Task: estimate the LDA (VWN) result for ordered Fe3Sn0.5Ge0.5 (space group No. 123).
Answer: DOS near EF (about ±0.2 eV) 1.037 states/eV per atom, electron spin polarization in an energy window around EF -57.19 % and largest local magnetic moment (spin contribution) 2.270 μ_B

Q: What does DFT (PBEsol) give for HfTiMoZn (space group No. 216)?
A: The DOS near EF (about ±0.2 eV) is 0.955 states/eV per atom, the average electron speed at the Fermi level is 3.087 10⁵ m/s, the isotropic shear modulus μ (Hill approximation) is 37.90 GPa, the VRH Young's modulus is 105.0 GPa, the elastic stiffness c11 is 187.4 GPa and the elastic stiffness c12 is 135.9 GPa.

Q: What does PBEsol+SOC give for ScIrAg6 (space group Fm-3m) (remark: doubtful)?
A: The DOS near EF (about ±0.2 eV) is 0.569 states/eV per atom.

Task: estimate the LDA (VWN) result for Sn3TeS2Se3 (space group No. 156).
Answer: DOS near EF (about ±0.2 eV) 0.168 states/eV per atom

Q: What does DFT (PBEsol) give for VAg (space group P4/nmm) (on the lattice of TiAg)?
A: The DOS near EF (about ±0.2 eV) is 1.128 states/eV per atom, the electron spin polarization in an energy window around EF is 48.76 % and the largest local magnetic moment (spin contribution) is 0.839 μ_B.

Task: estimate the PBEsol+SOC result for Mg2PdAg (space group No. 123).
Answer: DOS near EF (about ±0.2 eV) 0.347 states/eV per atom

Task: estimate the DFT (PBEsol) result for Mo2RhNi (space group Pmmm).
Answer: DOS near EF (about ±0.2 eV) 0.778 states/eV per atom, average electron speed at the Fermi level 3.527 10⁵ m/s, isotropic shear modulus μ (Hill approximation) 129.8 GPa, VRH Young's modulus 337.1 GPa, Poisson's ratio (Voigt–Reuss–Hill average) 0.299 and longitudinal wave velocity of the polycrystalline aggregate 6.460 km/s

Task: estimate the DFT (LDA) result for Ti3W2Zn (space group No. 65).
Answer: DOS near EF (about ±0.2 eV) 0.994 states/eV per atom